4H-SiC, Br dopant on a C site, 4H structure, h site of the C sublattice, defect charge +3, 1 × 10^20 defects per cm³, scattering by free carriers omitted, mean over directions by HSE06 (partly with r2SCAN force constants) + T-matrix and Boltzmann transport (remark: the same calculation in r2SCAN missed its lab check on dopants that give free carriers; the defect's scattering is probably a little low; from a small supercell, whose images affect the defect strongly) → lattice thermal conductivity κL at 300 K including only the force-constant perturbation of the defect 284 W/(m·K)